crystal & system & theory & remark & net Rh growth per cycle (100 °C) [atoms/nm²] \\
\hline
thermal ALD of Rh on Rh(211) using Rh(C2H4)2(acac) and HCOOH & doses: 10 Pa for 2 s then 100 Pa for 10 s, with 5 s purges, acac: acetylacetonate & a mean-field microkinetic model on rev-vdW-DF2 (worse than guessing on published processes) & this model missed its lab check; every site acts as a step edge in the model; the model has no sink for the precursor's carbon, so any that stays limits growth; no growth of Rh, with solid C favoured; that may be false, as this functional puts deposition too far uphill & 0.00 \\